Relaxed structures from a DFT study of an ordered monolayer of the carboxylic acid C13H23F3O2 (R-COOH → RCOO* + H*, R = 12,12,12-trifluorododecyl, H* on a surface anion) on bare GaN(10-10)

They can include metastable forms, forms that only their symmetry keeps from distorting, and reference structures, such as a clean host or a free molecule. Many lattices were held, and may come from another functional. Learned potentials proposed many of the starting structures, and made any amorphous part.

A slab (26 C, 6 F, 24 Ga, 46 H, 24 N and 4 O atoms), relaxed in rev-vdW-DF2 with the first 24 atoms held:
130
Lattice="8.3763 4.5474 0 -2.4687 4.5474 0 0 0 48" pbc="T T F"
N 0.464 2.475 1
N 3.256 3.991 1
N 6.048 5.507 1
Ga 1.319 0.9 1.248
Ga 4.111 2.416 1.248
Ga 6.903 3.932 1.248
Ga -1.228 2.262 1.797
Ga 1.564 3.777 1.797
Ga 4.356 5.293 1.797
N -2.155 3.97 1.881
N 0.637 5.486 1.881
N 3.429 7.002 1.881
N -0.935 1.723 3.729
N 1.857 3.239 3.729
N 4.649 4.754 3.729
Ga -0.011 0.02 3.779
Ga 2.781 1.536 3.779
Ga 5.573 3.052 3.779
Ga 0.163 3.03 4.622
Ga 2.955 4.546 4.622
N -0.769 4.747 4.649
Ga 5.747 6.062 4.622
N 2.023 6.263 4.649
N 4.815 7.778 4.649
Ga 1.383 0.759 6.516
Ga 4.186 2.282 6.505
N 0.458 2.481 6.512
Ga 6.983 3.794 6.517
N 3.248 3.991 6.486
N 6.058 5.515 6.488
Ga 1.562 3.792 7.423
Ga 4.353 5.312 7.391
N 0.625 5.508 7.441
Ga 7.131 6.826 7.449
N 3.407 7.018 7.42
N -2.167 4.002 7.45
N 4.665 4.74 9.221
Ga 2.786 1.521 9.273
N 1.879 3.24 9.317
Ga 8.297 4.516 9.343
N 7.429 6.264 9.33
Ga 3.177 7.609 9.296
Ga 3.002 4.568 10.148
Ga 0.152 3.048 10.183
N -0.782 4.744 10.156
Ga 5.665 6.127 10.162
N 2.041 6.237 10.166
N 4.795 7.773 10.227
H -0.895 5.047 11.136
H 1.851 6.495 11.145
O 3.727 4.069 11.903
O 0.4 2.471 11.977
O 5.623 5.333 12.011
C 4.855 4.411 12.433
O 0.883 4.591 12.616
C 0.635 3.404 12.887
H 3.475 7.356 13.238
C 5.29 3.61 13.645
H 3.519 2.391 13.764
H 6.894 6.687 13.934
H 1.041 1.909 14.333
C 0.526 2.883 14.296
H 5.949 4.246 14.259
C 4.119 3.025 14.437
C -0.936 2.682 14.727
H 3.46 3.857 14.75
H -1.43 3.666 14.844
H 1.037 3.578 14.98
H 2.635 5.873 15.366
H 0.14 5.704 15.639
C 2.022 6.744 15.672
H 5.318 5.806 15.833
H 7.845 5.448 15.862
C -0.993 1.894 16.034
H 5.114 2.789 16.37
C 0.744 6.269 16.373
H 2.607 2.613 16.632
C 5.983 6.241 16.605
H -0.359 2.389 16.795
H 5.539 7.223 16.867
H 1.44 4.479 17.392
H -1.096 4.584 17.455
H 6.484 4.374 17.562
C 0.896 5.414 17.631
H 3.979 4.6 17.659
C 6.004 5.336 17.835
C -0.475 5.074 18.23
C 4.63 5.052 18.432
H 1.512 5.942 18.383
H 1.469 1.472 18.476
H 6.658 5.784 18.609
H 4.145 6.007 18.715
H 0.054 3.227 19.235
H 5.911 7.984 19.292
H 5.209 3.191 19.368
H 2.7 3.311 19.491
C -0.439 4.19 19.477
C 4.697 4.133 19.649
C -1.828 3.917 20.06
H 0.152 0.335 20.298
C 3.332 3.81 20.251
H 0.194 4.666 20.251
H 5.337 4.6 20.424
H 2.815 4.755 20.505
H 7.055 6.625 21.094
H 4.573 6.775 21.242
H 1.447 6.527 21.252
C 6.582 7.601 21.322
H 1.438 2.079 21.493
C 3.431 2.942 21.503
C 5.199 7.367 21.935
H -1.145 3.537 22.074
H 4.692 8.338 22.068
C 2.077 2.683 22.162
H 4.098 3.437 22.231
H 1.558 3.646 22.31
F 3.112 5.67 23.183
H 5.769 5.668 23.195
C 5.294 6.659 23.29
F 0.055 0.97 23.445
H 0.241 5.546 23.413
C 2.223 1.983 23.516
C 3.961 6.442 23.953
H 5.907 7.246 23.993
C 0.904 1.753 24.203
H 2.843 2.585 24.201
F 3.292 7.62 24.188
F 0.224 2.925 24.438
F 4.074 5.806 25.152
F 1.039 1.125 25.402

A slab (26 C, 6 F, 24 Ga, 46 H, 24 N and 4 O atoms), relaxed in rev-vdW-DF2 with the first 24 atoms held:
130
Lattice="-8.053 1.5158 0 -0.3234 -6.0632 0 0 0 48" pbc="T T F"
N -2.652 -5.104 1
N -7.912 -2.072 1
N -5.12 -0.557 1
Ga -7.057 -3.647 1.248
Ga -4.265 -2.131 1.248
Ga -1.473 -0.616 1.248
Ga -1.551 -3.802 1.797
Ga -6.812 -0.77 1.797
Ga -4.02 0.746 1.797
N -5.271 -3.609 1.881
N -2.479 -2.093 1.881
N -7.74 0.939 1.881
N -1.259 -4.341 3.729
N -6.519 -1.309 3.729
N -3.727 0.207 3.729
Ga -0.334 -6.043 3.779
Ga -5.595 -3.012 3.779
Ga -2.803 -1.496 3.779
Ga -2.953 -4.549 4.622
N -6.677 -4.348 4.649
N -3.885 -2.832 4.649
Ga -8.214 -1.517 4.622
N -1.093 -1.316 4.649
Ga -5.422 -0.001 4.622
N -2.656 -5.097 6.508
Ga -6.981 -3.786 6.517
Ga -4.192 -2.268 6.511
N -7.922 -2.072 6.488
Ga -1.4 -0.749 6.513
N -5.116 -0.548 6.487
Ga -4.358 -5.298 7.43
Ga -1.554 -3.79 7.434
N -5.273 -3.581 7.431
N -2.49 -2.07 7.448
Ga -6.824 -0.748 7.391
N -7.766 0.967 7.438
N -6.51 -1.321 9.217
Ga -8.316 -4.515 9.327
N -1.244 -4.335 9.325
Ga -5.631 -3.059 9.309
Ga -2.808 -1.5 9.283
N -3.735 0.195 9.312
Ga -5.508 0.074 10.123
Ga -2.954 -4.546 10.198
N -6.674 -4.331 10.219
N -3.879 -2.849 10.169
Ga -8.171 -1.49 10.152
N -1.087 -1.329 10.174
H -1.257 -1.022 11.145
H -3.992 -2.587 11.162
O -2.697 -5.302 11.934
O -5.52 -0.779 11.922
O -7.625 -1.679 12.011
C -6.477 -1.395 12.512
C -3.015 -4.61 13.018
O -3.203 -3.383 13.025
H -6.02 -3.927 13.626
H -1.964 -1.249 13.649
C -6.239 -1.793 13.94
H -7.653 -3.431 14.11
H -3.941 0.213 14.124
H -5.182 -1.596 14.168
C -3.239 -5.452 14.255
C -6.58 -3.244 14.29
C -1.974 -0.569 14.517
H -6.855 -1.117 14.562
H -0.941 -0.2 14.661
H -3.272 -4.773 15.122
H -1.434 -3.204 15.324
H -3.46 -1.718 15.564
H -5.498 0.454 15.598
C -6.212 -3.493 15.754
C -2.44 -1.336 15.758
H -5.151 -3.215 15.901
H -7.146 0.845 16.1
C -1.56 -2.513 16.18
C -6.087 1.138 16.233
H -6.795 -2.806 16.396
H -0.548 -2.152 16.443
H -2.534 -0.635 16.612
H -1.073 -5.116 17.085
H -3.157 -3.644 17.092
C -2.158 -3.259 17.375
H -5.048 -1.124 17.557
C -5.683 0.94 17.693
H -4.977 -4.746 17.841
C -1.313 -4.416 17.91
H -6.763 -0.919 17.927
H -2.343 -2.538 18.197
C -5.756 -0.515 18.151
H -6.649 -4.498 18.339
H -0.341 -4.027 18.273
H -2.638 0.467 18.654
H -0.534 -0.943 18.863
C -2.011 -5.178 19.038
H -4.709 -2.724 19.543
C -5.468 -0.695 19.64
C -0.857 -0.24 19.656
H -2.299 -4.463 19.835
H -6.452 -2.618 19.807
H -4.485 -0.249 19.885
H -8.308 -4.363 20.091
C -5.486 -2.155 20.092
H -6.209 -0.122 20.227
H -2.499 -1.499 20.279
C -1.623 -1.001 20.738
H -0.377 -2.78 20.764
C -0.783 -2.042 21.481
H -2.03 -0.28 21.472
H -4.423 -4.299 21.571
C -5.279 -2.302 21.597
H -6.177 -4.264 21.781
H -4.344 -1.791 21.888
H -7.976 -0.034 21.966
C -5.243 -3.753 22.074
H -2.483 -3.267 22.069
H -6.081 -1.765 22.13
F -0.373 -4.8 22.497
C -1.624 -2.76 22.539
C -0.882 -3.812 23.317
H -2.021 -2.038 23.273
F -3.747 0.048 23.515
C -5.072 -3.839 23.593
H -4.133 -3.364 23.92
F -5.914 0.161 23.861
F -7.875 -1.792 24.014
H -5.896 -3.319 24.107
C -4.733 0.813 24.107
F -1.686 -4.444 24.223
F -4.518 0.747 25.45

A slab (26 C, 6 F, 24 Ga, 46 H, 24 N and 4 O atoms), relaxed in rev-vdW-DF2 with the first 24 atoms held:
130
Lattice="8.3763 4.5474 0 -2.4687 4.5474 0 0 0 48" pbc="T T F"
N 0.464 2.475 1
N 3.256 3.991 1
N 6.048 5.507 1
Ga 1.319 0.9 1.248
Ga 4.111 2.416 1.248
Ga 6.903 3.932 1.248
Ga -1.228 2.262 1.797
Ga 1.564 3.777 1.797
Ga 4.356 5.293 1.797
N -2.155 3.97 1.881
N 0.637 5.486 1.881
N 3.429 7.002 1.881
N -0.935 1.723 3.729
N 1.857 3.239 3.729
N 4.649 4.754 3.729
Ga -0.011 0.02 3.779
Ga 2.781 1.536 3.779
Ga 5.573 3.052 3.779
Ga 0.163 3.03 4.622
Ga 2.955 4.546 4.622
N -0.769 4.747 4.649
Ga 5.747 6.062 4.622
N 2.023 6.263 4.649
N 4.815 7.778 4.649
Ga 4.178 2.284 6.502
N 0.458 2.474 6.513
Ga 6.982 3.802 6.506
N 3.254 4.002 6.495
Ga -1.076 5.3 6.523
N 6.051 5.514 6.487
Ga 1.555 3.797 7.426
Ga 4.358 5.321 7.404
N 0.637 5.519 7.424
N 3.411 7.03 7.43
N 6.195 8.529 7.436
Ga 7.132 6.815 7.453
Ga 5.576 3.074 9.248
Ga 2.727 1.48 9.3
N 1.888 3.239 9.306
Ga -2.407 4.563 9.323
N 4.679 4.79 9.263
N 7.436 6.233 9.326
Ga 2.975 4.583 10.115
Ga 0.137 3.091 10.152
N -0.756 4.737 10.169
N 2.028 6.265 10.158
N 4.798 7.751 10.167
Ga 5.778 6.091 10.3
H 1.831 6.517 11.135
H 4.665 8.091 11.13
O 5.596 4.86 11.941
O 3.417 4.208 11.995
O 0.37 2.754 12.057
O 6.497 7.19 12.223
C 4.618 4.251 12.469
C -0.754 3.004 12.657
H 2.429 6.929 13.383
H -1.115 4.842 13.547
C 4.872 3.439 13.723
H 1.372 4.418 13.716
H 6.98 3.912 13.759
C -0.706 3.869 13.894
H 3.973 3.512 14.361
C 6.154 3.784 14.48
C 0.674 4.082 14.503
H -1.426 3.48 14.633
H 5.726 5.893 14.763
H 1.076 3.117 14.868
H 3.96 7.468 15.112
H 2.711 1.508 15.258
H -0.279 1.124 15.363
C 6.033 5.022 15.374
H 2.728 5.626 15.52
C 0.635 5.093 15.644
H 5.229 4.856 16.118
C 7.345 5.334 16.101
C 1.994 5.33 16.295
H -0.087 4.764 16.417
H 7.747 4.394 16.53
H 2.371 4.377 16.717
H 6.812 7.311 16.829
H 4.035 2.792 16.967
H 0.914 2.482 17.149
C 7.231 6.366 17.225
H 4.031 6.984 17.296
C 1.95 6.391 17.393
C 0.198 2.102 17.902
H 6.505 6.006 17.981
C 3.3 6.65 18.057
H 1.214 6.088 18.164
H 0.627 1.147 18.267
H 3.7 5.698 18.46
H -0.328 4.039 18.724
H 5.257 4.072 18.793
H 2.162 3.802 18.957
C 0.119 3.086 19.071
H 5.265 8.408 19.054
C 5.698 3.132 19.182
C 1.479 3.368 19.712
H -0.574 2.69 19.838
C 4.586 7.978 19.816
H 1.94 2.408 20.02
H 5 2.772 19.963
H 5.052 7.026 20.138
H 0.933 5.25 20.647
H 6.508 5.328 20.712
C 1.402 4.287 20.931
H 3.399 5.138 20.873
H 0.594 0.632 21.005
C 6.958 4.364 21.019
C 2.77 4.549 21.565
H 3.286 3.586 21.719
H 0.733 3.834 21.685
C 8.309 4.615 21.688
H 6.264 3.926 21.758
H 6.334 8.193 21.876
H 2.182 6.264 22.797
F 4.839 6.254 22.809
H -0.678 1.807 22.872
F 1.969 1.8 22.944
C 2.654 5.274 22.909
C -0.213 0.817 23.014
H 2.032 4.694 23.611
C 3.982 5.493 23.581
C 1.102 1.043 23.709
H 7.523 4.8 23.713
F 4.646 4.316 23.831
F -0.705 4.415 23.973
F 3.864 6.141 24.773
F 0.966 1.697 24.894

A slab (13 C, 3 F, 16 Ga, 23 H, 16 N and 2 O atoms), relaxed in rev-vdW-DF2 with the first 16 atoms held:
73
Lattice="5.5842 3.0316 0 -2.4687 4.5474 0 0 0 48" pbc="T T F"
N 0.464 2.475 1
N 3.256 3.991 1
Ga 1.319 0.9 1.248
Ga 4.111 2.416 1.248
Ga -1.228 2.262 1.797
Ga 1.564 3.777 1.797
N -2.155 3.97 1.881
N 0.637 5.486 1.881
N -0.935 1.723 3.729
N 1.857 3.239 3.729
Ga -0.011 0.02 3.779
Ga 2.781 1.536 3.779
Ga 0.163 3.03 4.622
Ga 2.955 4.546 4.622
N -0.769 4.747 4.649
N 2.023 6.263 4.649
Ga 1.402 0.762 6.519
Ga 4.179 2.279 6.511
N 0.477 2.484 6.498
N 3.242 3.99 6.492
Ga -1.238 2.279 7.383
Ga 1.557 3.798 7.447
N 3.408 7.019 7.417
N 0.632 5.519 7.454
N -0.925 1.708 9.218
Ga -2.415 4.575 9.285
Ga 0.267 6.03 9.34
N 1.866 3.233 9.361
Ga 0.075 3.107 10.123
Ga 2.995 4.574 10.14
N -0.789 4.75 10.21
N 2.038 6.246 10.181
H 1.881 6.544 11.154
O 0.006 2.354 11.967
O 3.668 4.152 11.958
C -0.764 1.462 12.44
H -0.868 4.662 12.858
C -0.296 0.734 13.678
H 1.668 1.633 13.744
H 4.802 2.773 13.699
C -1.241 5.169 13.766
H 1.081 3.692 14.217
H 4.887 4.314 14.553
C -0.784 4.436 15.023
H 1.213 5.267 15.007
H -1.264 3.437 15.071
C 0.733 4.271 15.093
H 3.037 2.768 15.624
H -1.136 4.979 15.922
H 3.213 4.378 16.337
C 1.194 3.603 16.386
H 0.691 2.62 16.493
C 2.705 3.401 16.469
H 2.513 6.414 17.073
H 0.858 4.207 17.251
H 5.192 3.497 17.723
C 3.15 2.774 17.788
H 2.621 1.812 17.931
C 4.656 2.541 17.887
H -1.164 2.463 18.639
H 2.821 3.418 18.626
H -0.933 4.153 19.117
C 2.598 6.506 19.238
C -1.483 3.23 19.366
H 2.052 5.561 19.412
H 4.74 2.647 20.041
F 0.923 1.731 20.097
C -1.115 2.786 20.784
F 1.059 3.786 20.857
C 0.364 2.61 20.995
H 3.985 4.858 21.035
H -1.453 3.53 21.525
F 0.656 2.126 22.24

A slab (13 C, 3 F, 16 Ga, 23 H, 16 N and 2 O atoms), relaxed in rev-vdW-DF2 with the first 16 atoms held:
73
Lattice="0.3234 6.0632 0 -5.2608 3.0316 0 0 0 48" pbc="T T F"
N -4.797 5.507 1
N -2.005 7.022 1
Ga -3.942 3.932 1.248
Ga -1.15 5.448 1.248
Ga -1.228 2.262 1.797
Ga -3.697 6.809 1.797
N -2.155 3.97 1.881
N -4.624 8.518 1.881
N -0.935 1.723 3.729
N -3.404 6.27 3.729
Ga -0.011 0.02 3.779
Ga -2.48 4.567 3.779
N -3.561 3.231 4.649
N -0.769 4.747 4.649
Ga -5.098 6.062 4.622
Ga -2.306 7.578 4.622
Ga -3.868 3.797 6.514
Ga -1.072 5.308 6.516
N -4.795 5.516 6.493
N -2.013 7.021 6.496
Ga -1.241 2.287 7.393
N -2.179 4.003 7.441
Ga -3.706 6.819 7.438
N -4.625 8.537 7.43
N -0.925 1.708 9.225
Ga -2.414 4.581 9.328
Ga 0.276 6.029 9.296
N -3.409 6.26 9.355
Ga -2.608 1.553 10.118
Ga 0.075 3.095 10.15
N -3.559 3.223 10.151
N -0.765 4.76 10.235
H -3.707 3.517 11.126
O -5.145 5.121 11.927
O -2.045 1.37 11.98
C -0.831 1.363 12.397
H -1.381 4.845 12.861
H -4.786 2.996 13.314
C -0.504 0.427 13.538
C -1.252 5.43 13.789
H -2.22 5.928 13.977
H -0.332 1.049 14.438
H -2.211 2.875 14.372
H 0.024 3.959 14.746
C -0.915 4.509 14.96
C -2.037 3.514 15.259
H -2.982 4.074 15.41
H -0.715 5.114 15.868
H -2.726 7.061 15.875
H -0.82 2.092 16.356
C -1.775 2.639 16.484
C -2.576 7.704 16.764
H -3.528 8.255 16.9
H -1.629 3.286 17.372
H -3.543 5.145 17.378
H -1.361 6.289 17.866
C -2.322 6.826 17.988
C -3.439 5.815 18.254
H -4.402 6.351 18.346
H -2.194 7.469 18.882
H -4.495 3.324 18.991
H -2.255 4.416 19.407
C -3.198 4.984 19.512
C -4.342 4.024 19.833
H -0.02 1.562 19.949
H -3.047 5.662 20.372
F 0.098 4.431 20.509
H -3.159 2.61 21.008
C -4.065 3.231 21.113
C -4.868 8.375 21.5
F -0.772 6.02 21.753
H -3.9 3.911 21.965
F -4.584 7.643 22.619

A slab (13 C, 3 F, 16 Ga, 23 H, 16 N and 2 O atoms), relaxed in rev-vdW-DF2 with the first 16 atoms held:
73
Lattice="5.5842 3.0316 0 -2.4687 4.5474 0 0 0 48" pbc="T T F"
N 0.464 2.475 1
N 3.256 3.991 1
Ga 1.319 0.9 1.248
Ga 4.111 2.416 1.248
Ga -1.228 2.262 1.797
Ga 1.564 3.777 1.797
N -2.155 3.97 1.881
N 0.637 5.486 1.881
N -0.935 1.723 3.729
N 1.857 3.239 3.729
Ga -0.011 0.02 3.779
Ga 2.781 1.536 3.779
Ga 0.163 3.03 4.622
Ga 2.955 4.546 4.622
N -0.769 4.747 4.649
N 2.023 6.263 4.649
Ga 1.398 0.769 6.514
Ga 4.183 2.272 6.517
N 0.472 2.487 6.496
N 3.242 3.985 6.495
Ga 1.555 3.797 7.447
N -2.16 3.997 7.418
Ga 4.343 5.309 7.385
N 0.615 5.51 7.453
N 4.647 4.734 9.221
Ga 0.39 6.096 9.339
Ga 3.059 7.548 9.287
N 1.865 3.233 9.362
Ga 0.117 3.017 10.112
N -0.764 4.731 10.161
Ga 2.941 4.659 10.155
N 2.033 6.282 10.226
H -0.92 5.016 11.136
O 0.083 2.268 11.936
O 3.621 4.284 12.015
C -0.803 1.493 12.472
H -1.105 4.346 13.08
H 1.671 1.447 13.644
C -0.4 0.833 13.775
H 4.573 2.955 13.891
C -1.371 5.078 13.865
H 0.852 3.56 14.459
H -0.697 1.523 14.59
H 1.112 5.194 15.065
C -0.938 4.519 15.217
C 0.567 4.251 15.275
H -1.491 3.582 15.433
H 2.822 2.73 15.873
H 1.25 0.678 16.022
H 3.077 4.371 16.478
C 1.029 3.689 16.618
C 2.533 3.426 16.684
H 0.484 2.746 16.83
H 2.326 6.445 17.346
H 0.744 4.386 17.43
H 5.033 3.55 17.929
C 2.98 2.864 18.031
C 4.483 2.611 18.133
H 2.435 1.922 18.233
H 2.671 3.558 18.837
H -1.341 2.56 18.938
H -1.106 4.258 19.386
C 2.42 6.622 19.505
C -1.662 3.342 19.648
H 1.869 5.687 19.711
H 4.564 2.792 20.282
F 0.741 1.865 20.42
C -1.307 2.921 21.076
F 0.865 3.926 21.168
C 0.17 2.749 21.306
H 3.792 4.997 21.338
H -1.653 3.676 21.803
F 0.45 2.274 22.558

A slab (26 C, 6 F, 40 Ga, 46 H, 40 N and 4 O atoms), relaxed in rev-vdW-DF2 with the first 40 atoms held:
162
Lattice="-13.6372 -1.5158 0 -0.3234 -6.0632 0 0 0 48" pbc="T T F"
N -5.444 -6.62 1
N -13.497 -5.104 1
N -2.652 -5.104 1
N -10.705 -3.588 1
N -7.912 -2.072 1
Ga -12.642 -6.679 1.248
Ga -9.85 -5.163 1.248
Ga -7.057 -3.647 1.248
Ga -4.265 -2.131 1.248
Ga -1.473 -0.616 1.248
Ga -4.343 -5.317 1.797
Ga -12.396 -3.802 1.797
Ga -1.551 -3.802 1.797
Ga -9.604 -2.286 1.797
Ga -6.812 -0.77 1.797
N -10.855 -6.64 1.881
N -8.063 -5.125 1.881
N -5.271 -3.609 1.881
N -13.324 -2.093 1.881
N -2.479 -2.093 1.881
N -4.051 -5.856 3.729
N -12.104 -4.341 3.729
N -1.259 -4.341 3.729
N -9.312 -2.825 3.729
N -6.519 -1.309 3.729
Ga -11.179 -6.043 3.779
Ga -0.334 -6.043 3.779
Ga -8.387 -4.527 3.779
Ga -5.595 -3.012 3.779
Ga -2.803 -1.496 3.779
N -12.261 -7.38 4.649
Ga -5.745 -6.065 4.622
N -9.469 -5.864 4.649
Ga -2.953 -4.549 4.622
N -6.677 -4.348 4.649
Ga -11.006 -3.033 4.622
Ga -0.161 -3.033 4.622
N -3.885 -2.832 4.649
Ga -8.214 -1.517 4.622
N -1.093 -1.316 4.649
Ga -12.574 -6.814 6.508
N -5.448 -6.611 6.489
Ga -9.763 -5.316 6.527
N -13.506 -5.101 6.491
N -2.645 -5.097 6.492
Ga -6.984 -3.786 6.526
N -10.703 -3.599 6.487
Ga -4.194 -2.264 6.512
N -7.911 -2.061 6.52
Ga -1.399 -0.755 6.514
Ga -7.132 -6.791 7.43
N -10.877 -6.642 7.427
Ga -4.356 -5.285 7.392
Ga -12.413 -3.777 7.39
Ga -1.558 -3.785 7.43
N -5.282 -3.567 7.44
Ga -9.621 -2.294 7.415
N -13.337 -2.056 7.438
N -2.496 -2.078 7.424
N -8.077 -5.089 7.457
N -4.039 -5.86 9.221
N -12.108 -4.363 9.223
Ga -11.144 -6.05 9.282
N -1.247 -4.336 9.338
Ga -5.639 -3.062 9.329
N -9.323 -2.867 9.339
Ga -2.747 -1.484 9.287
N -6.477 -1.304 9.348
Ga -0.062 -0.021 9.322
Ga -8.337 -4.569 9.414
Ga -8.278 -1.398 9.965
Ga -2.988 -4.538 10.118
Ga -11.058 -3.061 10.145
Ga -0.193 -2.906 10.129
N -3.874 -2.833 10.146
N -9.491 -5.878 10.189
Ga -5.732 -5.941 10.172
N -11.934 -1.344 10.166
N -1.118 -1.295 10.224
N -6.667 -4.332 10.265
H -12.439 -7.112 11.135
H -4.037 -2.545 11.121
O -4.86 -6.525 11.924
O -13.086 -4.976 11.902
O -3.083 -5.098 11.983
O -11.174 -3.737 11.993
C -3.737 -6.122 12.398
C -11.925 -4.708 12.376
H -9.485 -5.629 12.498
H -7.286 -1.221 12.939
H -0.772 -0.747 12.883
H -11.893 -6.614 13.274
H -2.976 -1.915 13.315
H -9.656 -1.868 13.428
C -9.892 -5.771 13.512
C -11.416 -5.633 13.453
C -2.815 -0.845 13.54
H -5.294 -2.891 13.619
C -1.337 -0.569 13.816
H -7.667 -3.469 13.989
C -7.647 -1.302 13.986
C -9.156 -1.083 14.032
H -1.516 -5.568 14.072
H -9.458 -4.978 14.145
H -11.835 -5.29 14.415
H -12.363 -2.855 14.368
H -3.434 -0.643 14.435
H -7.462 -6.546 14.534
C -5.706 -2.81 14.644
C -7.221 -2.644 14.576
H -0.935 -2.524 14.64
H -3.195 -4.251 14.833
C -0.808 -1.464 14.937
H -5.571 -4.946 15.034
H -5.273 -1.886 15.077
H -9.518 -1.228 15.07
C -12.975 -2.739 15.284
C -5.251 -3.992 15.498
H -10.455 -3.639 15.563
H -7.639 -2.727 15.6
H -12.826 -1.693 15.612
C -3.744 -3.994 15.759
H -1.426 -1.332 15.847
H -3.434 -2.966 16.017
H -12.781 -4.729 16.089
H -8.48 -4.994 16.396
C -12.467 -3.701 16.36
H -1.193 -4.931 16.519
H -5.775 -3.94 16.474
H -3.49 -5.979 16.623
C -10.947 -3.687 16.554
H -10.835 -5.827 16.789
C -3.332 -4.921 16.903
H -10.645 -2.768 17.089
H -6.506 -6.478 17.237
C -10.449 -4.925 17.302
C -1.886 -4.706 17.349
H -12.968 -3.494 17.323
C -8.928 -5.042 17.407
H -8.573 -1.137 17.522
H -1.745 -3.639 17.597
H -3.998 -4.737 17.767
H -8.524 -4.175 17.967
C -8.496 -6.34 18.093
F -4.061 -1.841 18.095
F -12.81 -7.069 18.157
C -6.98 -6.487 18.235
H -10.893 -4.95 18.315
H -1.266 -0.57 18.343
H -6.591 -2.601 18.38
C -1.53 -5.556 18.571
H -6.572 -5.624 18.79
C -6.287 -1.718 18.967
C -13.782 -6.803 19.095
H -8.966 -6.394 19.094
C -4.815 -1.858 19.245
H -2.231 -5.359 19.399
F -13.606 -5.494 19.465
F -4.522 -3.036 19.88
H -6.8 -1.776 19.941
F -4.329 -0.851 20.035
F -13.16 -1.504 20.187

A slab (26 C, 6 F, 40 Ga, 46 H, 40 N and 4 O atoms), relaxed in rev-vdW-DF2 with the first 40 atoms held:
162
Lattice="-13.6372 -1.5158 0 -0.3234 -6.0632 0 0 0 48" pbc="T T F"
N -5.444 -6.62 1
N -13.497 -5.104 1
N -2.652 -5.104 1
N -10.705 -3.588 1
N -7.912 -2.072 1
Ga -12.642 -6.679 1.248
Ga -9.85 -5.163 1.248
Ga -7.057 -3.647 1.248
Ga -4.265 -2.131 1.248
Ga -1.473 -0.616 1.248
Ga -4.343 -5.317 1.797
Ga -12.396 -3.802 1.797
Ga -1.551 -3.802 1.797
Ga -9.604 -2.286 1.797
Ga -6.812 -0.77 1.797
N -10.855 -6.64 1.881
N -8.063 -5.125 1.881
N -5.271 -3.609 1.881
N -13.324 -2.093 1.881
N -2.479 -2.093 1.881
N -4.051 -5.856 3.729
N -12.104 -4.341 3.729
N -1.259 -4.341 3.729
N -9.312 -2.825 3.729
N -6.519 -1.309 3.729
Ga -11.179 -6.043 3.779
Ga -0.334 -6.043 3.779
Ga -8.387 -4.527 3.779
Ga -5.595 -3.012 3.779
Ga -2.803 -1.496 3.779
N -12.261 -7.38 4.649
Ga -5.745 -6.065 4.622
N -9.469 -5.864 4.649
Ga -2.953 -4.549 4.622
N -6.677 -4.348 4.649
Ga -11.006 -3.033 4.622
Ga -0.161 -3.033 4.622
N -3.885 -2.832 4.649
Ga -8.214 -1.517 4.622
N -1.093 -1.316 4.649
Ga -12.568 -6.807 6.512
N -5.457 -6.621 6.496
Ga -9.764 -5.308 6.518
N -13.504 -5.095 6.511
N -2.653 -5.106 6.488
Ga -6.982 -3.785 6.515
N -10.701 -3.59 6.487
Ga -4.193 -2.27 6.522
N -7.905 -2.062 6.494
Ga -1.401 -0.761 6.521
N -10.876 -6.615 7.437
Ga -4.36 -5.3 7.405
N -8.063 -5.105 7.439
Ga -12.396 -3.769 7.395
Ga -1.589 -3.782 7.41
N -5.299 -3.582 7.44
Ga -9.606 -2.263 7.391
N -13.325 -2.057 7.438
N -2.493 -2.069 7.428
Ga -6.816 -0.76 7.45
N -4.042 -5.871 9.231
N -9.293 -2.842 9.224
Ga -11.101 -6.036 9.317
Ga -8.409 -4.586 9.312
N -1.277 -4.37 9.326
N -12.076 -4.345 9.312
Ga -5.53 -3.006 9.331
Ga -0.052 -0.013 9.315
Ga -2.806 -1.534 9.358
N -6.523 -1.32 9.372
Ga -0.247 -2.895 9.921
Ga -3.056 -4.475 10.148
Ga -10.972 -2.991 10.113
Ga -8.301 -1.449 10.149
N -12.259 -7.378 10.161
Ga -5.698 -6.052 10.168
N -9.47 -5.85 10.237
N -6.665 -4.372 10.179
N -3.89 -2.816 10.217
N -1.094 -1.312 10.186
H -12.388 -7.128 11.151
H -6.82 -4.069 11.151
O -5.085 -6.297 12.016
O -3.033 -5.288 11.965
O -10.507 -3.191 11.984
O -8.371 -2.367 11.973
C -3.904 -6.068 12.479
C -9.345 -3.005 12.505
H -2.564 -2.484 12.592
H -8.51 -5.473 12.827
H -1.238 -1.382 12.98
C -2.148 -1.849 13.394
H -7.166 -4.531 13.513
H -1.088 -4.415 13.519
C -8.199 -4.876 13.704
C -3.176 -0.748 13.727
C -9.125 -3.651 13.844
H -6.88 -1.352 14.039
H -13.45 -4.816 14.061
H -10.104 -3.964 14.237
H -4.072 -1.201 14.172
H -3.061 -6.094 14.443
C -0.765 -3.779 14.366
H -8.678 -2.923 14.539
C -1.825 -2.701 14.619
H -13.109 -1.878 14.607
H -6.159 -6.295 14.912
C -7.136 -6.81 14.964
H -9.228 -6.23 15.04
C -8.233 -5.748 14.96
H -2.752 -3.194 14.972
H -12.159 -6.859 15.196
H -5.798 -3.292 15.227
C -13.15 -7.286 15.454
H -1.49 -2.051 15.453
C -0.537 -4.644 15.607
H -11.924 -3.863 15.844
H -8.129 -5.112 15.86
H -1.506 -5.089 15.911
C -5.738 -2.715 16.172
H -4.752 -2.212 16.153
C -6.839 -1.655 16.193
H -7.826 -2.149 16.276
H -4.68 -5.273 16.384
H -0.235 -3.995 16.451
H -10.686 -2.761 16.477
C -11.687 -3.183 16.686
C -12.715 -2.054 16.735
H -0.072 -0.963 16.974
H -6.744 -1.043 17.108
H -10.709 -5.775 17.198
C -4.622 -4.687 17.323
H -3.662 -4.139 17.279
H -6.74 -4.221 17.373
C -5.774 -3.682 17.357
H -3.053 -1.068 17.51
H -12.793 -7.444 17.581
H -9.566 -4.587 17.855
C -10.553 -5.054 18.02
C -11.641 -3.981 17.99
H -12.626 -4.45 18.166
H -5.74 -3.105 18.302
H -5.538 -6.229 18.537
H -2.465 -6.012 18.541
C -4.599 -5.646 18.512
F -1.686 -3.107 18.503
F -9.272 -1.751 18.496
C -3.077 -0.533 18.477
H -11.482 -3.284 18.834
F -8.216 -6.334 19.356
C -10.548 -5.794 19.36
C -9.483 -6.851 19.47
H -11.516 -6.293 19.537
H -4.575 -5.066 19.455
H -4.01 -2.208 19.516
C -3.13 -1.552 19.617
C -1.92 -2.442 19.686
F -0.774 -1.747 19.968
H -10.385 -5.089 20.193
H -3.207 -1.046 20.594
F -2.043 -3.407 20.65
F -9.207 -1.446 20.669
